Computed values

DFT-PBEsol predicts that the band of the skeletal bend at C bonded to two C and N (mixed with the bend of CH bonded to two C; the highest in wavenumber of 3 such; one mode per cell) at the reacting site after the step OH* + aniline → NHPh* + H2O on (1̄11) facet of monoclinic HfO₂ hydroxylated to 2.3 terminal and 2.3 bridging OH sites per nm² (1.3 nm² cell) (remark: such values missed their lab check in r2SCAN+rVV10; the product may have lower forms) has a harmonic frequency of 745 cm^-1.